With HSE06 ΔSCF on r²SCAN geometries, we obtain for a Zn atom (with a share of the trapped electrons; neighbours O at 1.93, 2.03 and 2.07 Å; nearest metal Zn at 2.40 Å; 1.83 Å from the defect) at an O vacancy (charge 0; the missing O was bonded to 1 Ga and 3 Zn; nearest metals Zn at 1.7 Å, Zn at 1.8 Å, Zn at 1.9 Å, Ga at 3.0 Å and Zn at 3.2 Å) in amorphous Ga-Zn-O with Ga:Zn = 1:2 (remark: not checked against measurements; a learned potential made the glass; includes a lasting rearrangement of the glass) a XPS chemical shift ΔE<sub>b</sub> of the Zn 2p level relative to its mean in the defect-free film of -0.22 eV. With r²SCAN ΔSCF, we obtain for a Zn atom (with a share of the trapped electrons; neighbours O at 1.91 and 1.99 Å; nearest metal Zn at 2.43 Å; 1.3 Å from the defect) at an O vacancy (charge 0; the missing O was bonded to 1 In and 3 Zn; nearest metals Zn at 1.3 Å, Zn at 1.5 Å, Zn at 2.1 Å, In at 2.6 Å and In at 3.4 Å) in amorphous In-Zn oxide (In:Zn = 1:5) (remark: not checked against measurements; a learned potential made the glass; includes a lasting rearrangement of the glass) a XPS chemical shift ΔE<sub>b</sub> of the Zn 2p level relative to its mean in the defect-free film of 0.41 eV. Calculations on a Zn atom (neighbours O at 1.96, 1.96, 2.07 and 2.08 Å; nearest metal Ga at 2.92 Å; 3.93 Å from the defect) at an O vacancy (charge +2; the missing O was bonded to 3 Ga; nearest metals Ga at 1.5 Å, Ga at 2.0 Å, Ga at 2.8 Å, Ga at 3.0 Å and Ga at 3.4 Å) in amorphous Ga-Zn-O with Ga:Zn = 5:1 with r²SCAN ΔSCF (remark: not checked against measurements; a learned potential made the glass; without the cell's charged background, about 0.2 eV higher per unit of positive charge) yield a XPS chemical shift ΔE<sub>b</sub> of the Zn 2p level relative to its mean in the defect-free film of -0.25 eV. Calculations on a Zn atom (neighbours O at 1.77 and 1.80 Å; nearest metal Zn at 2.86 Å; 2.45 Å from the defect) at an O vacancy (charge +2; the missing O was bonded to 1 Ga and 2 Zn; nearest metals Ga at 1.8 Å, Zn at 2.1 Å, Zn at 2.5 Å, Zn at 3.2 Å and Zn at 3.6 Å) in amorphous Ga-Zn-O with Ga:Zn = 1:5 with LAK ΔSCF on r²SCAN geometries (remark: not checked against measurements; a learned potential made the glass; without the cell's charged background, about 0.2 eV higher per unit of positive charge) yield a XPS chemical shift ΔE<sub>b</sub> of the Zn 2p level relative to its mean in the defect-free film of 1.14 eV. Calculations on the nearest metal to an H on metal at an O vacancy holding two H (charge 0) in amorphous In-Ga-Zn oxide (In:Ga:Zn = 2:1:3) with HSE06 ΔSCF on r²SCAN geometries (remark: not checked against measurements; a learned potential made the glass) yield a mean Zn 2p core-level binding-energy shift over 6 Zn sites (relative to the Zn mean in the defect-free film) of 0.26 eV, a lowest Zn 2p binding energy shift among 6 Zn sites with respect to the Zn average in the defect-free film of -0.22 eV, a Zn 2p chemical shift with respect to the average Zn 2p binding energy in the defect-free film, highest of 6 sites where that atom is zinc of 1.04 eV and a 1σ scatter in ΔE<sub>B</sub>(Zn 2p) over 6 sites where the atom is Zn of 0.50 eV. With LAK ΔSCF on r²SCAN geometries, we obtain for a Zn atom (neighbours O at 1.94, 1.95 and 1.96 Å; H at 1.78 Å; nearest metal Zn at 3.12 Å; 1.78 Å from the defect) at an O vacancy with two H 4.1 and 4.2 Å away (charge 0; as two H on metals; the missing O was bonded to 4 In; the metals nearest to the vacant site are In at 2.3 Å, In at 2.6 Å, In at 2.6 Å, In at 2.8 Å and Zn at 3.0 Å) in amorphous In-Zn-O with In:Zn = 1:2 (remark: not checked against measurements; a learned potential made the glass) a XPS chemical shift ΔE<sub>b</sub> of the Zn 2p level relative to its mean in the defect-free film of 0.05 eV. Calculations on the metal atom (of those within 4 Å) whose 1s level changes most at an O vacancy (charge +2) in In-Ga-Zn oxide (amorphous, 2:1:2 metal atomic ratio) with r²SCAN ΔSCF (remark: not checked against measurements; a learned potential made the glass; without the cell's charged background, about 0.2 eV higher per unit of positive charge; some sites include a lasting rearrangement of the glass) yield an avg. ΔBE(Zn 2p) (3 sites bonded to 3 O, vs. mean Zn BE of the defect-free film) of 0.93 eV and an avg. ΔBE(Zn 2p) (9 sites bonded to 4 O, vs. mean Zn BE of the defect-free film) of 0.10 eV. Calculations on a Zn atom (neighbours O at 1.92, 1.95, 1.95 and 1.96 Å; nearest metal Zn at 2.78 Å) in amorphous Ga-Zn-O with Ga:Zn = 2:1 (defect-free, melt-quenched sample 7) with LAK ΔSCF on r²SCAN geometries (remark: not checked against measurements; a learned potential made the glass) yield a XPS chemical shift ΔE<sub>b</sub> of the Zn 2p level relative to its mean in the defect-free film of 0.06 eV. Calculations on a Zn atom (with a share of the trapped electrons; neighbours O at 2.07, 2.12 and 2.15 Å; nearest metal Ga at 2.34 Å; 3.4 Å from the defect) at interstitial H (charge -1; as a hydroxyl; nearest metals Ga at 2.3 Å, Zn at 2.5 Å, Ga at 2.5 Å, Ga at 2.8 Å and Zn at 3.0 Å) in In-Ga-Zn oxide (amorphous, 1:1:2 metal atomic ratio) with LAK ΔSCF on r²SCAN geometries (remark: not checked against measurements; a learned potential made the glass; metals trap two of the electrons, and in HSE06 such forms are almost never as stable as charge +1; includes a lasting rearrangement of the glass; without the cell's charged background, about 0.2 eV higher per unit of positive charge) yield a XPS chemical shift ΔE<sub>b</sub> of the Zn 2p level relative to its mean in the defect-free film of 0.39 eV. With PBEsol ΔSCF on HSE06 geometries, we obtain for a Zn atom (bonded to 2 O at 2.07 to 2.19 Å and 1 Hf at 3.23 Å; 1.7 Å from the defect's centre; 1.9 Å into the amorphous HfO2 from the interface) at an O vacancy (charge 0; 3.1 Å into the amorphous HfO2 from the interface) in a stack of amorphous HfO<sub>2</sub> film on amorphous InGaZn<sub>4</sub>O<sub>7</sub> (remark: atoms' shifts narrowly missed their lab check; one small model of the interface; includes a wider rearrangement of the stack; includes this model's interface dipole) a Zn 2p binding energy shift relative to the average inside the defect-free amorphous InGaZn<sub>4</sub>O<sub>7</sub> of -0.58 eV, a Zn 2p core-level shift in the initial-state approximation, relative to the average for atoms inside the amorphous InGaZn<sub>4</sub>O<sub>7</sub> in the absence of the defect of 0.06 eV and a final-state contribution to the Zn 2p core-level shift relative to the mean line inside defect-free amorphous InGaZn<sub>4</sub>O<sub>7</sub> of -0.64 eV. Calculations on a Zn atom (bonded to 4 O at 1.89 to 1.98 Å; 3.9 Å from the defect's centre; 0.3 Å into the amorphous In3GaZn2O8 from the interface) at interstitial O (charge 0; 0.4 Å into the amorphous In3GaZn2O8 from the interface) in a stack of amorphous HfO<sub>2</sub> film on amorphous In<sub>3</sub>GaZn<sub>2</sub>O<sub>8</sub> with PBEsol ΔSCF on HSE06 geometries (remark: atoms' shifts narrowly missed their lab check; one small model of the interface) yield a Zn 2p binding energy shift relative to the average inside the defect-free amorphous In<sub>3</sub>GaZn<sub>2</sub>O<sub>8</sub> of 0.00 eV, a Zn 2p core-level shift in the initial-state approximation, relative to the average for atoms inside the amorphous In<sub>3</sub>GaZn<sub>2</sub>O<sub>8</sub> in the absence of the defect of 0.15 eV and a final-state contribution to the Zn 2p core-level shift relative to the mean line inside defect-free amorphous In<sub>3</sub>GaZn<sub>2</sub>O<sub>8</sub> of -0.15 eV. Calculations on a Zn atom (bonded to 3 O at 1.98 to 2.23 Å and 1 Ga at 2.56 Å; 1.5 Å from the defect's centre; 6.5 Å into the amorphous InGa3Zn2O8 from the interface) at an O vacancy (charge 0; 6.5 Å into the amorphous InGa3Zn2O8 from the interface) in a stack of amorphous Al2O3 on amorphous InGa3Zn2O8 with r²SCAN ΔSCF on HSE06 geometries (remark: atoms' shifts narrowly missed their lab check; one small model of the interface) yield a Zn 2p core-level shift relative to the same atom in the defect-free structure of -0.22 eV. Calculations on a Zn atom (bonded to 3 O at 1.86 to 1.93 Å; 2.6 Å from the defect's centre; 1.1 Å into the amorphous InGaZn4O7 from the interface) at an O vacancy (charge +2; 2.2 Å into the amorphous InGaZn4O7 from the interface) in a stack of amorphous Al<sub>2</sub>O<sub>3</sub> film on amorphous InGaZn<sub>4</sub>O<sub>7</sub> with HSE06 ΔSCF (remark: atoms' shifts narrowly missed their lab check; one small model of the interface) yield a Zn 2p binding energy shift relative to the average inside the defect-free amorphous InGaZn<sub>4</sub>O<sub>7</sub> of 1.63 eV. Calculations on a Zn atom (with a share of the trapped electrons; neighbours O at 1.89, 1.93 and 2.18 Å; nearest metal Ga at 2.40 Å; 4.86 Å from the defect) at interstitial H (charge -1; as a hydroxyl; nearest metals Zn at 2.4 Å, Ga at 2.4 Å, Zn at 2.4 Å, Zn at 2.6 Å and Ga at 3.2 Å) in amorphous Ga-Zn-O with Ga:Zn = 1:1 with r²SCAN ΔSCF (remark: not checked against measurements; a learned potential made the glass; metals trap two of the electrons; includes a lasting rearrangement of the glass; without the cell's charged background, about 0.2 eV higher per unit of positive charge) yield a XPS chemical shift ΔE<sub>b</sub> of the Zn 2p level relative to its mean in the defect-free film of -0.42 eV. With HSE06 ΔSCF on r²SCAN geometries, we obtain for a Zn atom (neighbours O at 1.91, 1.93, 1.95 and 2.05 Å; nearest metal Ga at 3.00 Å; 3.68 Å from the defect) at interstitial H (charge +1; as a hydroxyl; nearest metals Zn at 2.4 Å, Ga at 2.5 Å, In at 2.7 Å, In at 2.7 Å and In at 3.0 Å) in In-Ga-Zn oxide (amorphous, 5:1:6 metal atomic ratio) (remark: not checked against measurements; a learned potential made the glass; includes a lasting rearrangement of the glass; without the cell's charged background, about 0.2 eV higher per unit of positive charge) a XPS chemical shift ΔE<sub>b</sub> of the Zn 2p level relative to its mean in the defect-free film of -0.28 eV. Calculations on a metal with a share of the trapped electrons at an O vacancy holding one H (charge -1; with two electrons trapped on metals) in low-density a-InGaZnO<sub>4</sub> (ρ = 5.53 g/cm³) with HSE06 ΔSCF on r²SCAN geometries (remark: not checked against measurements; a learned potential made the glass; without the cell's charged background, about 0.2 eV higher per unit of positive charge; some sites may ionize in a larger cell; some sites aren't minima in HSE06; some sites include a lasting rearrangement of the glass; most sites are probably less stable than at charge +1) yield a mean Zn 2p core-level binding-energy shift over 12 Zn sites (relative to the Zn mean in the defect-free film) of -0.02 eV, a lowest Zn 2p binding energy shift among 12 Zn sites with respect to the Zn average in the defect-free film of -0.76 eV and a Zn 2p chemical shift with respect to the average Zn 2p binding energy in the defect-free film, highest of 12 sites where that atom is zinc of 0.64 eV.